Q: What does rev-vdW-DF2 give for SiBr2Cl2 adsorbed on Si-terminated TiSi(210) (axes b < c < a) (remark: this method missed its lab check)?
A: The adsorption energy (negative if bound) is -0.72 eV and the formation energy (against HCl(g), SiH4(g), HBr(g) and H2(g)) is -3.79 eV.

Task: estimate the PBE0-D3(BJ)//ωB97X-D3(BJ) result for the reaction ClF₂(g) + e⁻ → ClF(g) + F⁻(g) (remark: not checked against measurements).
Answer: thermochemical threshold energy at 0 K -2.26 eV

Task: estimate the LAK result for substitutional O_N in the a-HfO₂-based stack between TiN(111) electrodes, O excess 5.2 nm⁻² (in the electrode, 1.1 Å from interface 1, coordinated by 6 Ti, 8.6×10¹³ cm⁻²) (remark: one site in one model).
Answer: Bader charge of the O atom -1.50 e

Q: What does PBEsol ΔSCF on HSE06 geometries give for an added N atom (bonded to 1 H at 1.01 Å and 2 Si at 1.70 Å; 1.3 Å into the Si from the interface) at a regular Si-Si bond with added NH (charge 0; 1.4 Å into the Si from the interface) in a stack of SiO₂ on (001) silicon (model 2) (remark: atoms' shifts narrowly missed their lab check; one small model of the interface)?
A: The core-level N 1s binding energy (from the valence band maximum of Si, calibrated to one measured line) is 397.54 eV.

Task: estimate the r²SCAN result for Bi_Hf in tetragonal hafnium oxide.
Answer: distance from the Bi atom to its nearest neighbour, O (charge +1) 2.08 Å and displacement of the Bi atom from the lattice site (charge +1) 0.00 Å

Task: estimate the LAK ΔSCF on r2SCAN geometries result for a Ga atom (with a share of the trapped electrons; neighbours O at 1.90, 1.95 and 2.02 Å; nearest metal Ga at 2.48 Å; 2.84 Å from the defect) at interstitial H (charge -1; as a hydroxyl; nearest metals Ga at 2.5 Å, Ga at 2.6 Å, Ga at 2.6 Å, Ga at 2.7 Å and Ga at 2.8 Å) in amorphous gallium-zinc oxide (5:1 Ga:Zn) (remark: not checked against measurements; a learned potential made the glass; metals trap two of the electrons, and in HSE06 such forms are almost never as stable as charge +1; without the cell's charged background, about 0.2 eV higher per unit of positive charge).
Answer: core-level Ga 2p binding-energy shift (relative to its element's mean in the defect-free film) -0.59 eV

Q: What does r²SCAN give for an O atom (neighbours Ga at 1.79 Å (which has 3 O), Ga at 1.88 Å (5 O), In at 2.26 Å (6 O); 3.21 Å from the defect) at an O vacancy (charge +1; the missing O was bonded to 2 Ga and 2 Zn; nearest metals Ga at 1.8 Å, Zn at 2.0 Å, Zn at 2.3 Å, Ga at 2.4 Å and Ga at 3.6 Å) in amorphous InGaZnO4 (cooled at 3 K/ps) (remark: not checked against measurements; a learned potential made the glass; this form is never the stable one in HSE06)?
A: The isotropic ¹⁷O hyperfine coupling is -49.8 MHz, the principal ¹⁷O hyperfine value (smallest in size) is -39.6 MHz, the principal ¹⁷O hyperfine value (middle in size) is -40.0 MHz and the principal ¹⁷O hyperfine value (largest in size) is -69.7 MHz.

Task: estimate the r²SCAN result for As_Zr in baddeleyite (zirconia) (lowest formation energy configuration for each q) (remark: not checked against measurements).
Answer: lowest principal value of the elastic dipole (positive if it expands the crystal) (charge -1, Fermi level at the valence band top) 3.3 eV, middle principal value of the elastic dipole (positive if it expands the crystal) (charge -1, Fermi level at the valence band top) 6.8 eV and highest principal value of the elastic dipole (positive if it expands the crystal) (charge -1, Fermi level at the valence band top) 11.3 eV

Q: What does PBE0-D3(BJ) give for the gas-phase reaction InH2(OEt) → InH2 + OEt?
A: The In-O distance to the leaving ligand in the reactant is 1.989 Å, the total Wiberg-Mayer bond order to the leaving ligand is 0.80, the relaxed force constant of the bond that breaks is 287 N/m, the Bader charge on the leaving ligand in the reactant is -0.66 e and the electronic dissociation energy to unrelaxed fragments is 339 kJ/mol.

Q: What does ωB97M-V//ωB97X-D3(BJ) give for the splitting of a free MnBr(CO)₅ molecule into neutral Mn(CO)₅ and Br fragments (remark: not checked against measurements)?
A: The bond dissociation energy at 0 K is 2.87 eV.

Task: estimate the RPBE + defect scattering theory result for Nᵢ in Rh (rhodium) (No. 225).
Answer: residual resistivity in the dilute limit 2.26 μΩ cm per at.%

Q: What does PBEsol (partly with r2SCAN force constants) + T-matrix and Boltzmann transport give for Nb_C in 3C-silicon carbide (defect charge +1, Nb in a relaxed off-site position, scattering by free carriers excluded, 1e20 defects per cm³) (remark: the same calculation in r2SCAN missed its lab check on dopants that give free carriers; the defect's scattering is probably a little low; from a small supercell, whose images affect the defect strongly)?
A: The mean phonon-defect scattering rate from the force-constant change alone (2 THz) is 0.45 ns⁻¹, the mean phonon-defect scattering rate from the force-constant change alone (3 THz) is 3.2 ns⁻¹, the mean phonon-defect scattering rate from the force-constant change alone (4 THz) is 22 ns⁻¹, the mean phonon-defect scattering rate from the force-constant change alone (6 THz) is 160 ns⁻¹, the mean phonon-defect scattering rate from the force-constant change alone (8 THz) is 180 ns⁻¹ and the mean phonon-defect scattering rate from the force-constant change alone (12 THz) is 140 ns⁻¹.

Q: What does r²SCAN give for a Zn atom (bonded to 4 O; to 5 O without the defect; 2.87 Å from the defect) at interstitial H (charge -1; as H on metal; nearest metals Zn at 1.7 Å, Zn at 1.7 Å, Zn at 2.9 Å, Ga at 3.0 Å and Zn at 3.3 Å) in amorphous In-Ga-Zn oxide (In:Ga:Zn = 1:3:6) (remark: such values missed their lab check; a learned potential made the glass; usually not the lowest form at this charge; includes a lasting rearrangement of the glass; the sign means little, as η is near 1)?
A: The quadrupole coupling C_Q of ⁶⁷Zn is -21.9 MHz and the field-gradient asymmetry η is 0.98.

Task: estimate the r2SCAN+rVV10 result for a Cl atom (bonded to Sb, and to Cu of the surface; one of 2 alike) of intact adsorbed SbCl3 on bare (111)-oriented copper surface (adsorbate coverage of 1.14 per nm²) (remark: at best metastable, as a reacted form is lower).
Answer: bond length Cl-Sb 2.45 Å, bond length Cl-Cu (to the surface) 2.55 Å and height above the adsorbate-free surface's top heavy atom 2.6 Å

Task: estimate the transition-state theory on ωB97M-V//r2SCAN+rVV10 result for tricarbonyl(trimethylenemethane)ruthenium adsorbed on a full inhibitor layer of butylphosphonic acid (bound by BuPO3H2 + OH* → PC4H10O3* + H2O; 3.4 per nm²), less one molecule per cell, on amorphous SiO₂ film surface with an areal OH density of 4.1/nm² (surface cell area 1.45 nm², p = 10 Pa) (remark: not checked against measurements; one patch of a glass that a learned potential made; the slab has a lower form; with estimated vibrations).
Answer: log10 of the equilibrium fractional coverage by the intact molecule, ignoring reactions (250 °C) -6.7

Q: What does B2GP-PLYP-D3(BJ)//ωB97X-D3(BJ) give for gaseous Hf(MeCp) (name: (methylcyclopentadienyl)hafnium) (remark: not checked against measurements; a ground state's spin is unsure; spin-contaminated; more diffuse functions might bind the anion more)?
A: The anion vertical detachment energy is 0.27 eV.

Task: estimate the rev-vdW-DF2 with HSE06 band edges result for Tiᵢ in rhombohedral antimony telluride (No. 166) (chemical potentials referenced to the elemental phases) (remark: an unsure finite-size correction; a lower state may be missing; not checked against measurements).
Answer: formation energy with Fermi level in mid gap 0.28 eV and most stable charge with Fermi level in mid gap 2 e

Q: What does r²SCAN give for the P_N–V_N center in alpha-gallium nitride (lowest formation energy configuration for each q) (remark: not checked against measurements)?
A: The lowest principal value of the elastic dipole (positive if it expands the crystal) (charge -1, Fermi level at the valence band top) is 5.0 eV, the middle principal value of the elastic dipole (positive if it expands the crystal) (charge -1, Fermi level at the valence band top) is 11.6 eV and the highest principal value of the elastic dipole (positive if it expands the crystal) (charge -1, Fermi level at the valence band top) is 28.8 eV.

Q: What does LAK + Boltzmann transport with a constant mean free path give for Sn₃Hf₅ (No. 193) (r2SCAN-optimized geometry) (remark: not checked against measurements)?
A: The transverse orbital magnetoresistance Δρ/ρ (averaged over three axes, with field times mean free path at 100 T nm) is 2.4 %, the transverse orbital magnetoresistance Δρ/ρ (averaged over three axes, with field times mean free path at 1000 T nm) is 47 %, the longitudinal orbital magnetoresistance Δρ/ρ (averaged over three axes, with field times mean free path at 100 T nm) is 0.99 % and the longitudinal orbital magnetoresistance Δρ/ρ (averaged over three axes, with field times mean free path at 1000 T nm) is 15 %.

Q: What does HSE give for near-interfacial interstitial H in a stack of nitrided SiO₂ on the polar faces of 4H-SiC (interface 1: nitrided SiO₂/4H-SiC(0001), Si face, depth into amorphous SiO₂: 1.9 Å, bonded neighbors: 1 N (charge +1), 1 Si (charge -1)) (remark: one site in one model)?
A: The net spin moment (charge state 0) is 1 μB, the length of the H atom's shortest bond, to Si (charge state 0) is 1.631 Å, the intrinsic atomic orbital (IAO) charge of the H atom (charge state 0) is -0.03 e and the largest Hirshfeld spin of one atom, on N (charge state 0) is 0.35 μB.

Task: estimate the PBEsol on r2SCAN+rVV10 geometries result for a CoAl(110)/FE-Hf₀.₅Zr₀.₅O₂(001) (Pca2_1)/CoAl(110) junction at zero bias (short circuit) (thickness = 8 cation planes, ordered alloy configuration, misfit strain applied to the CsCl-type CoAl electrodes, abrupt interfaces and a single domain assumed, polarization w.r.t. nonpolar cubic fluorite) (remark: the same calculation in r2SCAN+rVV10 missed its lab check; the electrode is strained by up to 6.9%; sensitive to spin; includes any change in the interface's bonding).
Answer: change in the electron barrier on polarization switching (pointing away from the electrode minus toward it) -0.74 eV

Task: estimate the r2SCAN+rVV10 result for Ir_2 on O-terminated TiN(111), O filling every site of the next N layer (minimum-energy piled-up or vertical arrangement) (remark: an idealized termination).
Answer: shortest Ir-Ir distance within the cluster 2.24 Å, shortest distance to a surface O atom 2.04 Å, net Bader charge on the cluster 0.30 e, net Hirshfeld spin moment on the cluster 3.9 μB and adhesion energy against the free cluster frozen in this shape (positive if bound) 1.86 eV

Q: What does RPBE//rev-vdW-DF2 give for the reaction H2* → 2 H* on Si-terminated ZrSi2(021) (axes c < a < b)?
A: The activation barrier from the adsorbed reactant is 0.36 eV and the energy of the transition state relative to the gas-phase reactant is 0.43 eV.

Task: estimate the DD-PBE0 on r2SCAN+rVV10 geometries result for rutile TiO2 with 1 Sn for Ti in 8 formula units (stress-free, space group C2/m) (remark: not checked against measurements).
Answer: theoretical band gap 3.21 eV